Calculated properties

Compound	Space group	expt.	Theory	Result
ZrFe2Si2	I4/mmm	-	DFT-r2SCAN	density 6.03 g/cm³; cohesive energy 5.43 eV/atom; states at Fermi level 0.26 per eV per atom
YAgTe2	P-421m	density = 6.45 g/cm³ (tetragonal, AgGdTe2 type, X-ray)	r²SCAN+rVV10	density 6.40 g/cm³; energy above competing phases 2 meV/atom; cohesive energy 4.21 eV/atom
Ba2PtSe	P63/mmc	-	r²SCAN+rVV10	density 6.70 g/cm³; energy above competing phases 88 meV/atom; cohesive energy 4.84 eV/atom
rock-salt ThC	Fm-3m	density = 10.7 g/cm³	DFT-PBEsol	density 10.92 g/cm³; states at Fermi level 0.55 per eV per atom
B-type dysprosium sesquioxide	-	Dy2O3 (Ia-3): density = 8300 kg/m³	DFT-r2SCAN	density 9.06 g/cm³; energy above competing phases 27 meV/atom
NiAs-type MgSe	P63/mmc	MgSe (halite type, Fm-3m): density = 4.27 g/cm³; MgSe (phase not stated): cohesive energy = 662 kJ/mol, or 3.43 eV per atom (heats of formation)	r²SCAN+rVV10	density 4.21 g/cm³; energy above competing phases 13 meV/atom; cohesive energy 3.72 eV/atom
Li5CoN3	C2/m	-	DFT-r2SCAN	density 2.76 g/cm³; energy above competing phases -3 meV/atom; cohesive energy 3.41 eV/atom
Ca3La3Os2O12	P1	-	DFT-r2SCAN	density 6.79 g/cm³; energy above competing phases 25 meV/atom; cohesive energy 6.21 eV/atom